Computed values

## gallium arsenide GaAs, Cu–B complex (Cu(Ga)–B(Ga)), charge -2
r2SCAN meta-GGA results
remark: such values missed their lab check, which had only other elements; one k-point can split like atoms by about 0.3 eV
mean initial-state Ga 2p binding energy shift of 2 atoms at 3.3 Å from the defect centre, relative to the pristine crystal: -0.49 eV
mean initial-state Ga 2p binding energy shift of 2 atoms at 3.4 Å from the defect centre, relative to the pristine crystal: -0.49 eV
initial-state Ga 2p BE shift vs. pristine bulk (one atom, 4.4 Å from defect center): -0.31 eV
mean initial-state Ga 2p binding energy shift of 2 atoms at 4.5 Å from the defect centre, relative to the pristine crystal: -0.57 eV
mean initial-state Ga 2p binding energy shift of 2 atoms at 5.2 Å from the defect centre, relative to the pristine crystal: -0.26 eV
mean initial-state Ga 2p binding energy shift of 2 atoms at 5.3 Å from the defect centre, relative to the pristine crystal: -0.57 eV

## gallium nitride GaN, Sc–F complex (Sc(Ga)–F(N)), charge 0
r2SCAN meta-GGA results
remark: such values missed their lab check, which had only other elements
initial-state Ga 2p BE shift vs. pristine bulk (one atom, 2.3 Å from defect center): 0.49 eV
initial-state Ga 2p BE shift vs. pristine bulk (one atom, 2.4 Å from defect center): -0.27 eV
initial-state Ga 2p BE shift vs. pristine bulk (one atom, 2.5 Å from defect center): 0.59 eV
initial-state Ga 2p BE shift vs. pristine bulk (one atom, 3.1 Å from defect center): 0.03 eV
initial-state Ga 2p BE shift vs. pristine bulk (one atom, 3.2 Å from defect center): 0.02 eV
initial-state Ga 2p BE shift vs. pristine bulk (one atom, 3.6 Å from defect center): 0.06 eV

## monoclinic Ga2O3, O–Zr complex (O(i)–Zr(Ga)), charge +1, on the Ga site with 6 O at 1.94 to 2.07 Å and the O site with 3 Ga at 1.84 to 1.94 Å
r2SCAN meta-GGA results
remark: such values missed their lab check, which had only other elements
initial-state Ga 2p BE shift vs. pristine bulk (one atom, 2.6 Å from defect center): 0.75 eV
initial-state Ga 2p BE shift vs. pristine bulk (one atom, 2.8 Å from defect center): 0.36 eV
initial-state Ga 2p BE shift vs. pristine bulk (one atom, 3.0 Å from defect center): 0.52 eV
initial-state Ga 2p BE shift vs. pristine bulk (one atom, 3.9 Å from defect center): 0.31 eV